Calculated properties

Crystal & Space group & System & Theory & Remark & Result \\
\hline
MgZnAgF5 & Cmc21 & - & PBEsol & - & aggregate shear-wave velocity VS 2.163 km s⁻¹; Debye temperature from elastic wave velocities 310.7 K \\
NiAg₇Al₈ & Pm3̄m, No. 221 & - & GAM & doubtful: the cell and its end members may not have kept one structure & mixing enthalpy with respect to Pm3̄m NiAl and Pm3̄m AgAl 11.84 meV/atom \\
ordered HgS₀.₂₅Se₀.₇₅ & Pmn2₁, No. 31 & Se-site Cl (site 1 of 2), 1 in 12 & SG4 & - & substitution energy -0.10 eV \\
Sn₂TiO₄ & P4₂/mbc, No. 135 & O-site Br (next to 1 Sn and 2 Ti), 1 in 16 & r2SCAN & - & net spin magnetic moment per cell 1 μ_B; largest atomic spin magnetic moment 0.358 μ_B \\
InGa4Sb5 & Imm2 & (100) surface, 4.4 Å film & PBEsol & - & EA 3.88 eV \\
ZnPb3Se4 & Pm-3m & - & LDA & - & Debye temperature from elastic wave velocities 223.0 K \\
pentaniobium trisilicide (Nb₅Si₃) & Fmmm, No. 69 & Nb-site Bi (4-fold site), 1 in 20 & HSE06 & - & electronic density of states near the Fermi level (within about 0.4 eV) 0.387 states/eV per atom \\
CdAg₅Al₁₀ & Imm2, No. 44 & middle pair & PBEsol & doubtful & electronic density of states near the Fermi level (within about 0.4 eV) 0.369 states/eV per atom \\
baddeleyite-type titanium dioxide & P2₁/c, No. 14 & Ti-site Rh, 1 in 8 & PBEsol & - & net spin magnetic moment per cell 1 μ_B; largest atomic spin magnetic moment 0.464 μ_B \\
LaRuNiAs₂ & P4/nmm, No. 129 & (100) facet, 4.2 Å film & PBEsol & - & computed energy gap 0.00 eV \\
CrNbCN & R3m, No. 160 & (112̄0) facet, 4.6 Å film & HSE12s & - & electronic density of states near the Fermi level (within about 0.2 eV) 0.302 states/eV per atom; spin polarization P close to the Fermi level 32.84 %; largest atomic spin magnetic moment 2.658 μ_B \\
RuNi5 & Pmmn & (001) surface, 10.0 Å film & r2SCAN & - & surface energy 2.56 J/m² \\